NbCu2Zn3 (P4/mmm, #123)
functional: GGA-PBEsol
lowest zone-center optical phonon frequency (negative if imaginary): 107.6 1/cm
ρ_ab (phonon-limited, 300 K): 10.47 μΩ-cm
phonon resistivity ρ_ph parallel to c at T = 300 K: 16.71 μΩ-cm
λ_ep: 0.454
electron mean free path at 300 K: 8.732 nm

YScGa2 (Amm2, #38)
functional: MS-B86bl
formation energy per atom: -0.68 eV/atom